crystal	space group	case	method	remark	result
CoNi3B4	Cm	-	DFT-LDA	-	mean density of states in a window of roughly ±0.4 eV centred on EF 0.393 states/eV per atom
Ta3W2Mo3	R-3m	neutral W_{Mo}, calculated in a cell of 32 atoms	r2SCAN meta-GGA	-	mean radial shift ⟨Δr⟩ of the defect's first neighbours (negative if inward) 0.004 Å; largest displacement of a host atom 0.007 Å
InBi3Te4	I4/mmm	(100) surface plane, film 16.0 angstroms in thickness	r2SCAN meta-GGA	-	mean nearest-neighbour (NN) spacing 3.085 Å; geometric slab thickness excluding atomic radii 12.90 Å; shortest interatomic contact 3.020 Å
D019 Ni3In	-	Si_{In}, 1 out of 6	r2SCAN meta-GGA	-	ΔE_sub -0.93 eV
NaBaIrH6	F-43m	Cd substituting for Ir, 1 in 4	HSE06 hybrid DFT	-	calculated maximum gap around the Fermi energy 2.396 eV; calculated gap between the highest occupied and lowest unoccupied levels 0.000 eV; net spin magnetic moment per cell 1 μB; maximum local spin moment 0.106 μB
SnPtS4	P-3m1	Se_{S} (site 1 of 4), 1 out of 24	HSE06+D3(BJ)	-	calculated maximum gap around the Fermi energy 1.171 eV; calculated gap between the highest occupied and lowest unoccupied levels 1.171 eV
CaPtP	P63/mmc	(11-20) surface plane, film 8.0 angstroms in thickness	rev-vdW-DF2	-	workfunction 4.06 eV
Rb3Bi	-	film with its surfaces parallel to the (110) planes, thickness: approx. 10 Å	HSE06 hybrid DFT	doubtful	conduction band minimum below the vacuum level 2.55 eV
ordered HfS0.5Se1.5	Pmn21	atomically thin sheet, thickness of 3 layers	optB88-vdW	-	direction-averaged hole mass mh (harmonic mean) 0.195 m_0
BiSbTe3	Pmn21	-	PET-MAD-S 1.6+D3(BJ) (machine-learned potential)	-	mean atomic volume 34.3 Å3/atom
ordered Mg0.5Cd0.25Hg0.25Te	I-4	As_{Te}, 1 out of 16	r2SCAN meta-GGA	-	ΔE_sub 1.76 eV
Mg3MnN3	Cmcm	C_{N} (6-fold site), 1 out of 12	DFT-LDA	-	calculated gap between the highest occupied and lowest unoccupied levels 0.124 eV
MgHg2SSe2	Cmc21	(010) surface plane, film 10.9 angstroms in thickness	HSE06 hybrid DFT	-	calculated smallest direct gap 1.827 eV
Ba2Zn3In4Ga	C222	Sn_{In} (site 2 of 3), 1 out of 12	r2SCAN meta-GGA	-	mean density of states in a window of roughly ±0.4 eV centred on EF 0.362 states/eV per atom
Y3Pd3Si2Ge	P-62m	-	DFT (PBEsol)	-	formation energy -1.00 eV atom⁻¹
Ti4CoPd	P4/mmm	(110) surface plane, film 8.5 angstroms in thickness	DFT (PBEsol)	-	specific surface energy 2.16 J/m²